{"compound": "polar orthorhombic (Pca21) Hf0.5Zr0.5O2 with S on 6.25% of the anion sites", "system": "stress-free, one quasi-random Hf16Zr16O60S4 cell, uniform polarization reversal with oxygen crossing the cation planes, through Pbcm", "method": "r2SCAN", "remark": "not checked against measurements", "transition-state energy for polarization switching, relative to the initial polar state [meV per formula unit]": 73.2, "energy offset of the reversed-polarization state from the starting state, without dopant migration [meV per formula unit]": 2.0, "c-axis spontaneous polarization, half the polarization change on switching [μC/cm2]": 54.8}
{"compound": "magnesium oxide", "system": "complex formed by Li incorporated on the Mg sublattice and Li incorporated on the Mg sublattice, charge -1, spin 1/2, about C2v symmetry, nucleus: Mg with 6 O at 2.09 to 2.17 Å, 4.59 Å from the atom with the most spin, mean of 2 alike", "method": "r2SCAN on HSE06 geometries", "remark": "HSE06, which gave the structure, may spread the hole too far", "e²qQ/h for ²⁵Mg [MHz]": 2.49, "atomic spin population (Voronoi partitioning) [electrons]": 0.000}
{"compound": "amorphous In-Ga oxide (In:Ga = 1:5)", "system": "H atom (of a hydroxyl; nearest O at 0.986 and 1.62 Å; its O has Ga at 1.86 Å (which has 4 O), In at 2.11 Å (6 O)) at interstitial H (charge -1; as a hydroxyl; nearest metals Ga at 2.2 Å, Ga at 2.4 Å, In at 2.7 Å, In at 3.0 Å and Ga at 3.2 Å)", "method": "LAK on r2SCAN geometries", "remark": "such values missed their lab check, which had only other elements; a learned potential made the glass; metals trap two of the electrons, and in HSE06 such forms are almost never as stable as charge +1; includes a lasting rearrangement of the glass", "nuclear quadrupole coupling constant C_Q of ²H [MHz]": 0.221, "asymmetry parameter η of the electric field gradient tensor": 0.05}
{"compound": "the reaction MoO2Br2* + H* → MoO2Br* + HBr* on Mo(321) precovered with 10.8 H per nm²", "system": "1.11 nm² cell", "method": "harmonic transition-state theory on RPBE//rev-vdW-DF2", "remark": "it may split as it lands; a ligand has nearly left the adsorbed molecule; the layer rearranges into a higher form than its reference, and a lower one may exist; close to its periodic image, so may depend on the cell's size; the path's real top is probably higher; only an estimate, as no saddle converged; may be too fast, as any rise to the separated fragments isn't counted", "log10(kf/s⁻¹) at 200 °C, per site at unit coverages": -5.4, "log10(kf/s⁻¹) at 300 °C, per site at unit coverages": -1.9, "log10(kf/s⁻¹) at 400 °C, per site at unit coverages": 0.7}
{"compound": "reactant complex of the gas-phase insertion NbH3Cp2 + SiCl2 → NbH2(SiHCl2)Cp2", "system": "2S+1 = 1", "method": "PBE0-D3(BJ)//ωB97X-D3(BJ)", "remark": "not checked against measurements", "H_rel (298 K, separated reactants as zero) [kJ mol⁻¹]": -93.6}
{"compound": "fluorinated m-HfO₂(1̄11) slab with F coverage of 18.3 nm⁻²", "system": "one impact of a neutral 25 eV He atom, normal incidence aimed 1.14 Å from F and 1.30 Å from Hf, these being 1.0 Å above and 0.5 Å below the top respectively, slab at 0 K, at F_max on the projectile", "method": "r2SCAN molecular dynamics", "remark": "the total energy wasn't well conserved; one trajectory, not a mean", "projectile KE [eV]": 4.48}
{"compound": "amorphous mixed oxide of indium, gallium and zinc in the atomic proportions 5:1:6", "system": "O atom (bonded to 3 In and 1 Ga; 2.86 Å from the defect) at an O vacancy holding two H (charge 0; as one H on metal and a hydroxyl; the missing O was bonded to 2 In and 1 Ga; nearest metals Ga at 1.9 Å, In at 2.3 Å, In at 2.5 Å, Zn at 3.2 Å and Zn at 3.8 Å)", "method": "HSE06 on r2SCAN geometries", "remark": "such values missed their lab check; a learned potential made the glass; it may ionize in a larger cell", "¹⁷O quadrupole coupling C_Q (eQV_zz/h) [MHz]": -3.78}
{"compound": "interstitial O near the interface of amorphous ZrO2 on amorphous Al2O3", "system": "1.5 Å into the amorphous Al2O3 from interface 1, bonded to 1 Al + 3 Zr at charge +2, bonded to 3 Al + 1 Zr at charge -2", "method": "HISS", "remark": "one site in one model; a metastable level in HSE06; the defect moves or rebonds away from this site; its depth differs with its charge; the same calculation in HSE06 missed its lab check", "(+2/+1) charge transition level above the VBM of amorphous ZrO₂ [eV]": 1.99, "(+1/0) charge transition level above the VBM of amorphous ZrO₂ [eV]": 1.09}
{"compound": "bare TiSi₂ (001) substrate (C54 phase)", "system": "C atom (bonded to 3 H and C; one of 6 alike) of intact adsorbed SiH2(NHtBu)2, θ = 0.64 nm⁻²", "method": "r2SCAN on r2SCAN+rVV10 geometries", "remark": "the thin slab distorts; the surface is metastable, as it has a lower form; at best metastable, as a reacted form is lower; the hole is probably overscreened in this small cell", "Bader charge of C with the core hole (hole charge included) [e]": -1.10, "extra electrons in the adsorbate's Bader volumes with the core hole relative to the ground state (overestimate of charge transfer)": 0.45}
{"compound": "dimolybdenum carbide", "space_group": "Pbcn, orthorhombic", "system": "Bi incorporated on the C sublattice, chemical potentials bounded by the elemental phases or spontaneous vacancy formation, competing compounds not considered", "method": "r2SCAN", "remark": "not checked against measurements", "defect formation energy of dissolved Bi, Mo-rich chemical potentials, bulk Bi reference [eV]": 8.42, "defect formation energy of dissolved Bi, C-rich chemical potentials, bulk Bi reference [eV]": 8.93}
{"compound": "gaseous 1,4-C6H4F2", "system": "name: 1,4-difluorobenzene", "method": "G0W0@ωB97X-D3(BJ)//ωB97X-D3(BJ)", "remark": "not checked against measurements", "binding energy of occupied level 14, counted from the highest, with levels of like energy grouped [eV]": 20.6, "binding energy of occupied level 15, counted from the highest, with levels of like energy grouped [eV]": 21.1, "binding energy of occupied level 16, counted from the highest, with levels of like energy grouped [eV]": 24.1, "binding energy of occupied level 17, counted from the highest, with levels of like energy grouped [eV]": 24.5, "binding energy of occupied level 18, counted from the highest, with levels of like energy grouped [eV]": 27.3, "binding energy of occupied level 19, counted from the highest, with levels of like energy grouped [eV]": 38.1}
{"compound": "hafnium", "space_group": "P6₃/mmc, hexagonal", "system": "interstitial Cr diffusion", "method": "optB86b-vdW on r2SCAN geometries", "remark": "not checked against measurements; activation energies built on it missed their lab check", "Em along [001] [eV]": 0.11, "barrier to long-range 3D migration [eV]": 0.39}
{"compound": "bare W(110)", "system": "C atom (bonded to H, N and 2 C; one of 2 alike) of intact adsorbed SiH3(NiPr2), coverage 0.88 per nm²", "method": "r2SCAN on r2SCAN+rVV10 geometries", "remark": "partly dissociated, with a bond stretched by over 18%; at best metastable, as a reacted form is lower; the hole is probably overscreened in this small cell; a charge-transfer final state, so the main line may lie higher", "Bader charge of C with the core hole (hole charge included) [e]": -0.72, "extra electrons in the adsorbate's Bader volumes with the core hole relative to the ground state (overestimate of charge transfer)": 0.43}
{"compound": "aluminum nitride", "system": "complex formed by a vacant Al site and Ca incorporated on the Al sublattice, N↑ − N↓ equivalent to 1 μB at q = -1 and 2 μB at q = -2, higher-lying local minimum at q = -2", "method": "HISS", "remark": "the pair isn't bound at some charges; this method missed its lab check", "charge-state transition level (1−/2−) referenced to the VBM [eV]": 4.72, "charge-state transition level (1−/2−) under the CBM [eV]": 1.90}
{"compound": "hydroxylated monoclinic ZrO₂(1̄11) surface (4.5 bridging OH/nm²)", "system": "C atom (in C4H13HfN2O; bonded to 3 H and N; one of 4 alike) of the adsorbed product of the step O-Hf(NMe2)3* + H2O → O-Hf(NMe2)2(OH)* + HNMe2 (earlier: Hf(NMe2)4 binds at O-H and loses NMe2 as HNMe2), θ = 0.75 nm⁻²", "method": "HSE06 ΔSCF on r2SCAN+rVV10 geometries", "remark": "not checked against measurements; the product may have lower forms", "core-level C 1s binding-energy shift relative to C bonded to 3 H and N in gaseous Hf(NMe2)4, a mean over 8 such atoms [eV]": -0.84}
{"compound": "gallium arsenide", "system": "Bi incorporated on the Ga sublattice, net spin moment: 1 μB for charge +1, 0 μB for charge 0", "method": "r2SCAN", "mass-weighted lattice relaxation ΔQ between the +1 and 0 charge states [amu^½ Å]": 1.37, "largest shift in atomic position between the relaxed +1 and 0 charge states [angstrom]": 0.05}
{"compound": "ordered Hf₀.₅Zr₀.₅O₂", "space_group": "Pc, monoclinic", "system": "complex formed by a vacant O site and Ga incorporated on the Hf sublattice, polar orthorhombic phase, Hf and Zr in alternate (001) planes, charge -2, spin 1/2, on the O site with 2 Hf and 1 Zr at a mean 2.11 Å, about C1 symmetry, nucleus: Ga with 2 O at 1.97 to 2.04 Å, part of the defect, 3.05 Å from the atom with the most spin", "method": "DD-PBE0 on HSE06 geometries", "remark": "the isotropic part lacks core polarization", "gallium-69 contact hyperfine constant [MHz]": 653, "Ga-69 dipolar hyperfine constant A_dip (A∥ = A_iso + 2A_dip) [MHz]": 54.9}
{"compound": "gas-phase dissociative electron attachment e⁻ + Ti(NHtBu)(OMe)3 → Ti(OMe)3⁻ + NHtBu", "method": "r2SCAN-D4//ωB97X-D3(BJ)", "remark": "not checked against measurements", "0 K thermochemical limit for the reaction [eV]": 3.37}
{"compound": "near-interface N vacancy complexed with 2 H atoms at SiO₂/GaN(11̄00)", "system": "distance from interface 1 into the GaN: 0.5 Å", "method": "HSE06", "remark": "one site in one model; the passivant doesn't stay bonded at the defect; the defect moves or rebonds away from this site; its depth differs with its charge", "total spin magnetization in charge state +5 [Bohr magnetons]": 0.00}
{"compound": "gaseous BCl2(StBu)", "system": "name: (tert-butanethiolato)dichloroborane", "method": "G0W0@ωB97X-D3(BJ)//ωB97X-D3(BJ)", "binding energy of occupied level 13, counted from the highest, with levels of like energy grouped [eV]": 18.6}
{"compound": "β-Si₃N₄(0001) surface with 6.0 NH₂/nm² and 6.0 NH/nm²", "system": "reaction N-H* + N-Zr(C5H5)(NMe2)2* → (N)2Zr(C5H5)(NMe2)* + HNMe2 (later ligand exchange; following N-H* + ZrCp(NMe2)3 → N-Zr(C5H5)(NMe2)2* + HNMe2; the grafted Zr is bonded to one NH of the surface), in-plane supercell area of 1.50 nm²", "method": "RPBE//r2SCAN+rVV10", "remark": "r2SCAN+rVV10 missed its lab check on barriers; may be largely strain", "activation energy [eV]": 1.14, "activation barrier for the reverse reaction, starting from the adsorbed products [eV]": 1.22}
{"compound": "wurtzite GaN", "space_group": "P63mc", "system": "Mn on Ga's site next to S on N's site, charge +1, spin 2, about Cs symmetry, nucleus: Ga with 4 N at 1.93 to 1.96 Å, 3.28 Å from the atom with the most spin, mean of 2 alike", "method": "DD-PBE0 on HSE06 geometries", "remark": "the isotropic part lacks core polarization", "gallium-69 contact hyperfine constant [MHz]": 18.0, "Ga-69 dipolar hyperfine constant A_dip (A∥ = A_iso + 2A_dip) [MHz]": 1.15}
{"compound": "the second intermediate in the aqueous cleavage of the Si-O bond of Si(OH)3-OH by HF with H3PO4", "system": "3 further explicit waters, etchant at 1 mol/L, its parts already together, associative path; at this point: adduct", "method": "ωB97M-V/SMD//B3LYP-D4", "Wiberg bond index (WBI) for the Si-O bond to the departing group": 0.68, "IAO-derived partial atomic charge on the O being displaced [e]": -0.88}
{"compound": "NF₃ adsorbed on CH₃-terminated Si(111), with one CH₃ on each top Si atom", "system": "undissociated, 0.87 molecules/nm²", "method": "RPBE-D3//r2SCAN+rVV10", "remark": "not checked against measurements", "E_slab+ads − E_slab − E_ads,free [eV]": -0.08}